Calculated properties

crystal, symmetry, case, functional, remark, result
the gas-phase dissociative electron attachment e⁻ + Sb(iPr)Cl2 → Sb(iPr)Cl + Cl⁻, -, -, r²SCAN-D4//ωB97X-D3(BJ), not checked against measurements, thermochemical threshold energy at 0 K -0.09 eV
cyclo[C(CC)CCC(CH3)(O)CHCH]* → CH3C(O)CHCHC(CC)CC* on Ru(10-11), -, -, r²SCAN+rVV10//rev-vdW-DF2, the same calculation in rev-vdW-DF2 missed its lab check, activation barrier from the adsorbed reactant 0.81 eV
H2O2(ads) on surface-fluorinated monoclinic-phase HfO2(-111) with 18.3 F per 100 Å², -, "coverage 0.76 per nm², intact", HSE06-D3//r²SCAN+rVV10, "not checked against measurements; the surface is metastable, as it has a lower form; a bond of the surface opens", adsorption energy (negative if bound) -0.98 eV
diamond cubic Si, Fd-3m, "C on Si's site next to interstitial O, charge 0, Cs symmetry, local vibrational mode: the highest of 5, an asymmetric Si-O-Si stretch", HSE06 at r²SCAN's lattice, -, "harmonic wavenumber (64-site cell, one k-point) 1141 cm-1"